First-principles data

We ran DFT-r2SCAN on the Sr2Ti2As2OF2(103) surface in I4/mmm, tetragonal (top layer TiO, then As, from the bulk band edges) and found that its electron affinity is 2.81 eV. We ran DFT-HSE06 on the ordered CuIn0.75Al0.25Se2(001) surface in P1, triclinic (top layer Cu, then Se, from the bulk band edges) and found that its electron affinity is 4.63 eV.